Computed values

When the reaction O-Mg(C5H5)* + N2H4 → O-Mg(NHNH2)* + CpH (co-reactant's ligand exchange; following O-H* + MgCp2 → O-Mg(C5H5)* + CpH; the grafted Mg is bonded to one O and one OH of the surface) on α-cristobalite SiO2(101) slab with 4.9 single Si–OH groups per square nanometer of surface (simulation box cross-sectional area: 1.63 nm2) is calculated with HSE06-D3(BJ)//r²SCAN+rVV10 with a ωB97M-V cluster correction (remark: r2SCAN+rVV10 missed its lab check on barriers; a lower path may exist), the intrinsic activation energy (adsorbed state to transition state) is 1.38 eV and the E(TS) − E(separated reactants) is 0.29 eV. When the etch step (*Si)2(*SiCl)SiCl + H(g) → (*Si)(*SiCl)SiHCl + *Si• (H• breaking the Si-Si back bond) on Si(100) 2×1 with both atoms of every dimer bearing one Cl (periodic surface cell, 1.18 nm² in area) is calculated with r²SCAN+rVV10 (remark: this method missed its lab check on barriers; semilocal DFT tends to lower or remove radicals' barriers; the saddle may be that of another motion), the barrier height measured from the adsorbed state is 0.00 eV, the energy of the TS referenced to the separated reactants is -0.07 eV, the energy barrier for the back reaction is 0.83 eV and the overall barrier (largest rise from any state to a later one) is 0.00 eV.